Q: What does r2SCAN give for cubic Ga5MgO8 [F-43m]?
A: The rigidity modulus is 69 GPa and the modulus of elasticity is 183 GPa.

Q: What does r2SCAN give for triclinic GeTe3Tl3 [P-1]?
A: The rigidity modulus is 6 GPa and the modulus of elasticity is 16 GPa.

Q: What does r2SCAN give for cubic AcAlPt [P213]?
A: The rigidity modulus is 26 GPa and the modulus of elasticity is 70 GPa.

Q: What does r2SCAN give for cubic Gd3InN [Pm-3m]?
A: The rigidity modulus is 60 GPa and the modulus of elasticity is 146 GPa.

Q: What does r2SCAN give for rhombohedral Sc2Te3 [R-3c]?
A: The rigidity modulus is 26 GPa and the modulus of elasticity is 67 GPa.

Task: estimate the r2SCAN+rVV10 result for tetragonal Ca3Se4Sn [P4/mmm].
Answer: rigidity modulus 34 GPa and modulus of elasticity 83 GPa

Q: What does r2SCAN give for rhombohedral C3OS4Sc8 [R-3m]?
A: The rigidity modulus is 98 GPa and the modulus of elasticity is 237 GPa.

Q: What does r2SCAN give for rhombohedral Ca3O6Te [R-3]?
A: The rigidity modulus is 51 GPa and the modulus of elasticity is 133 GPa.

Task: estimate the r2SCAN result for orthorhombic Ni2Se [Cmcm].
Answer: rigidity modulus 25 GPa and modulus of elasticity 60 GPa

Task: estimate the r2SCAN+rVV10 result for monoclinic PS3Te [P21/m].
Answer: rigidity modulus 14 GPa and modulus of elasticity 36 GPa

Q: What does r2SCAN give for cubic HLa2Pd6 [Fm-3m]?
A: The rigidity modulus is 46 GPa and the modulus of elasticity is 122 GPa.

Task: estimate the r2SCAN+rVV10 result for hexagonal Bi2Sc3Te [P63/mmc].
Answer: rigidity modulus 39 GPa and modulus of elasticity 98 GPa